Calculated properties

CsPaO3 (space group Pm-3m)
functional: MPB, on r2SCAN with the gap of HSE06
min. pitch of two adjacent waveguides operating at 450 nm: 775 nm

monoclinic KLa2NbO6 (space group C2/m)
functional: MPB, on r2SCAN with the gap of HSE06
min. pitch of two adjacent waveguides operating at 450 nm: 824 nm

Y3AlO6 (space group Cmc21)
functional: MPB, on r2SCAN with the gap of HSE06
min. pitch of two adjacent waveguides operating at 450 nm: 962 nm

cubic Ba3MoO6 (space group Fm-3m), gap: G0W0, wavelength: 450, height: 90
functional: MPB, on r2SCAN with the gap of G0W0 from r2SCAN
min. pitch of two adjacent waveguides operating at 450 nm: 697 nm

monoclinic Ba2LaO6Ta (space group C2/m)
functional: MPB, on r2SCAN with the gap of HSE06
min. pitch of two adjacent waveguides operating at 450 nm: 767 nm

La3Ga5O12 (space group Ia-3d)
functional: MPB, on r2SCAN with the gap of HSE06
min. pitch of two adjacent waveguides operating at 450 nm: 889 nm

scheelite-type BaWO4 (space group I41/a)
functional: MPB, on r2SCAN with the gap of HSE06
min. pitch of two adjacent waveguides operating at 450 nm: 939 nm